First-principles data

| crystal | system | method | remark | result |
|---|---|---|---|---|
| Ge_Ga substituent at a Ga dangling-bond site with three N back-bonds near the SiO2/polar-GaN interfaces | SiO2/GaN interface 1, gallium-polar (0001) orientation of the GaN, 0.6 Å into the GaN | r2SCAN meta-GGA | one site in one model; the defect moves or rebonds away from this site; the same calculation in HSE06 missed its lab check | (+2/+1) charge transition level above the VBM of GaN 0.57 eV |
| H-decorated V_N near the interface between Si3N4 and the polar GaN surfaces | Si3N4/GaN interface 1, gallium-polar (0001) orientation of the GaN, 1.4 Å into the GaN | HSE06 hybrid DFT | one site in one model; a metastable level; the glass itself may hold the carrier; the passivant doesn't stay bonded at the defect; its depth differs with its charge; this method missed its lab check | (+4/+3) charge transition level above the VBM of GaN 0.23 eV; (+3/+2) charge transition level above the VBM of GaN 0.00 eV |